amorphous SiOCN (hydrogen content 11 at.%, cell composition Si$_{40}$O$_{40}$N$_{18}$C$_{10}$H$_{14}$), one CO2 molecule, energetically preferred site in one glass model, centered 2.85 Å from the nearest atom of the unperturbed network, closest approach O–H at 2.18 Å
functional: rev-vdW-DF2 on r2SCAN+rVV10 geometries
remark: not checked against measurements; the glass is a bond-switching model; for the intact gas, which may also react with the glass
solution energy (relative to the free gas, negative if bound): -0.44 eV

free-standing (11-20) film of 3 cation layers cut from hexagonal (P-3m1) La2O3, clean slab, indexed to a 3.9 × 3.9 × 6.1 Å bulk cell
functional: r2SCAN+rVV10
remark: not checked against measurements
surface stress σ$_{s}$ parallel to the 6.08 Å side of the cell (+ tensile, − compressive): 0.07 N/m
in-plane surface stress normal to the 6.08 Å lattice vector (positive = tensile): 1.58 N/m
magnitude of the surface stress f$_{xy}$ (x along the 6.08 Å cell edge): 0.81 N/m

NiCl2(10-14), reaction Ni* + Cl* + HNMe2(g) → Ni(NMe2)* + HCl(g) at a top Ni atom (originally bonded to 5 Cl), 1.44 nm² cell
functional: RPBE//r2SCAN+rVV10
remark: not checked against measurements
reaction energy of the ligand uptake step: 0.94 eV

low-density amorphous InGaZnO$_{4}$ (5.24 g/cm³), Ga atom (bonded to 4 O; 3.32 Å from the defect) at an O vacancy holding two H (charge 0; as two H on metals; the missing O was bonded to 2 In and 2 Zn; nearest metals Zn at 2.1 Å, In at 2.2 Å, Zn at 2.6 Å, In at 3.2 Å and Ga at 3.4 Å)
functional: r2SCAN
remark: such values missed their lab check; a learned potential made the glass; includes a lasting rearrangement of the glass
NQCC C_Q for Ga-71: 33.4 MHz
η (EFG): 0.26